W<sub>3</sub>MoTe<sub>2</sub>Se<sub>6</sub> in P-6m2
functional: DFT (r2SCAN)
remark: signs depend on the cell's orientation
second-order non-linear optical coefficient d22: 3.83 pm/V